First-principles data

compound & space group & system & theory & result \\
\hline
Ge15Si8 & Pm-3n & - & r2SCAN+rVV10 & magnetic moment 0.00 μB per atom \\
gasparite-(La) (lanthanum arsenate) & - & substitutional zirconium impurity at the lanthanum site & the study of a defect in HSE06 (with r2SCAN's lattice and size correction) & HSE06 depth of the Zr donor level below the CBM 2.36 eV; defect acceptor ionization energy E$_{A}$ − E$_{V}$ calculated with HSE06 4.08 eV; HSE06 trap depth of the deepest defect level, relative to the nearest band edge 2.36 eV \\
aluminum(I) oxide & P$\bar{3}$m1, no. 164 & - & r2SCAN+rVV10 & ρ$_{calc}$ 3.18 g/cm^3; energy relative to competing phases 169 meV/atom; cohesive energy per atom 5.15 eV atom⁻¹; density of states at the Fermi level 0.31 per eV per atom \\
Ta$_{3}$Ir$_{12}$As$_{2}$ & C222, no. 21 & - & DFT-r2SCAN & atomic volume 15.2 Å³ per atom \\
CsPaP$_{2}$ & R$\bar{3}$m, no. 166 & - & r2SCAN+rVV10 & atomic volume 30.6 Å³ per atom \\
TaW2 & I4/mmm & dilute Cu solute & DFT-PBEsol & solution energy of Cu 1.73 eV; solution energy of Cu at the solubility limit 1.73 eV; relaxation volume of the Cu solute -1.9 Å³; solution enthalpy difference (at saturation minus from the element) 0.00 eV \\
Tl$_{6}$Cd$_{2}$Br$_{3}$Cl$_{7}$ & Cm, no. 8 & - & G0W0 from r2SCAN (with r2SCAN's spin-orbit coupling added) & calculated minimum direct band gap (G0W0+SOC) 3.97 eV; lowest direct bandgap relative to the fundamental bandgap (one-shot GW with spin-orbit interaction) 0.35 eV \\
Ta$_{6}$W$_{5}$Sn$_{2}$ & P4/mmm, no. 123 & compare: mixture & RPBE & RPBE equilibrium volume 18.87 Å³ per atom; RPBE formation energy -0.040 eV atom⁻¹ \\